Simulation summary

rhombohedral CaTiH6 (R-3m, No. 166) by DFT (PBEsol) (remark: doubtful: it relaxed to a cell whose proportions differ from the given one's by over 8%) => elastic modulus C11 59.14 GPa, elastic modulus C12 22.60 GPa, elastic modulus C13 25.96 GPa, elastic modulus C33 179.0 GPa, elastic modulus C44 11.41 GPa
tetragonal V4Mo3Fe (P4/mmm, No. 123) by SevenNet-0 (machine-learned potential) => elastic modulus C11 295.5 GPa, elastic modulus C12 186.7 GPa, elastic modulus C13 181.3 GPa, elastic modulus C33 297.4 GPa, elastic modulus C44 -3.83 GPa
trigonal Ba2CN2H2 (P-3m1, No. 164) by PET-OMat-S (machine-learned potential) => elastic modulus C11 58.64 GPa, elastic modulus C12 25.30 GPa, elastic modulus C13 28.60 GPa, elastic modulus C33 58.53 GPa, elastic modulus C44 -35.21 GPa
cubic CdScRhPt (F-43m, No. 216) by PET-MAD-S 1.6 (machine-learned potential) => elastic modulus C11 140.0 GPa, elastic modulus C12 141.8 GPa, elastic modulus C44 75.85 GPa
rhombohedral CaCrBr6 (R-3, No. 148) by HSE12s => elastic modulus C11 32.95 GPa, elastic modulus C12 15.65 GPa, elastic modulus C13 15.87 GPa, elastic modulus C33 38.66 GPa, largest atomic spin magnetic moment 3.068 μB
tetragonal AgCu2PSe4 (P-42m, No. 111) by DFT (PBEsol) => elastic modulus C11 15.48 GPa, elastic modulus C12 20.19 GPa, elastic modulus C13 16.12 GPa, elastic modulus C33 45.33 GPa, elastic modulus C44 6.62 GPa
rhombohedral SrWF6 (R-3m, No. 166) by MACE-MPA-0 (machine-learned potential) (remark: doubtful: the cell is unstable against strain in DFT) => elastic modulus C11 50.41 GPa, elastic modulus C12 62.54 GPa, elastic modulus C13 36.18 GPa, elastic modulus C33 115.5 GPa, elastic modulus C44 -3.04 GPa
tetragonal Ti8Ni (I4/mmm, No. 139) by MACE-MPA-0 (machine-learned potential) => elastic modulus C11 37.06 GPa, elastic modulus C12 193.7 GPa, elastic modulus C13 99.08 GPa, elastic modulus C33 145.5 GPa, elastic modulus C44 41.69 GPa
Sc4CGa2 (I4/mmm), on the lattice of Y4CGa2 by SevenNet-0 (machine-learned potential) (remark: doubtful: it relaxed to a cell whose proportions differ from the given one's by over 8%) => elastic modulus C11 67.90 GPa, elastic modulus C12 13.59 GPa, elastic modulus C13 12.61 GPa, elastic modulus C33 27.00 GPa, elastic modulus C44 -15.76 GPa
rhombohedral Pb2HgSnS4 (R-3m, No. 166) by PET-OMAD-S (machine-learned potential) (remark: doubtful: the cell is unstable against strain in DFT) => elastic modulus C11 50.48 GPa, elastic modulus C12 82.65 GPa, elastic modulus C13 49.94 GPa, elastic modulus C33 77.20 GPa, elastic modulus C44 -21.79 GPa
cubic Cu2O (Fm-3m, No. 225) by DFT (PBEsol) (remark: doubtful: the cell is unstable against strain in DFT) => elastic modulus C11 182.8 GPa, elastic modulus C12 125.6 GPa, elastic modulus C44 -22.95 GPa
trigonal PbMgZn2Te4 (P3m1, No. 156) by PET-MAD-S 1.6 (machine-learned potential) => elastic modulus C11 55.36 GPa, elastic modulus C12 24.21 GPa, elastic modulus C13 24.23 GPa, elastic modulus C33 66.36 GPa, elastic modulus C44 -38.58 GPa
trigonal Cu4Pd3Sn3 (P3m1, No. 156) by MACE-MPA-0 (machine-learned potential) => elastic modulus C11 78.67 GPa, elastic modulus C12 92.95 GPa, elastic modulus C13 64.12 GPa, elastic modulus C33 110.8 GPa, elastic modulus C44 17.33 GPa
hexagonal BaSe (P63mc, No. 186) by PET-OMat-S (machine-learned potential) (remark: doubtful: the cell is unstable against strain in DFT) => elastic modulus C11 24.52 GPa, elastic modulus C12 46.84 GPa, elastic modulus C13 5.55 GPa, elastic modulus C33 31.32 GPa, elastic modulus C44 7.07 GPa
cubic Ag3Sn (Fm-3m, No. 225) by SevenNet-l3i5 (machine-learned potential) => elastic modulus C11 68.91 GPa, elastic modulus C12 82.45 GPa, elastic modulus C44 21.13 GPa
tetragonal NdSCl (P4/nmm, No. 129) by r2SCAN meta-GGA => elastic modulus C11 82.18 GPa, elastic modulus C12 80.53 GPa, elastic modulus C13 46.21 GPa, elastic modulus C33 -0.51 GPa, elastic modulus C44 33.81 GPa, largest atomic spin magnetic moment 2.809 μB